DFT results

formula & symmetry & theory & K0 [GPa] \\
\hline
LaB2O4Cl & P-1 & r2SCAN & 79 \\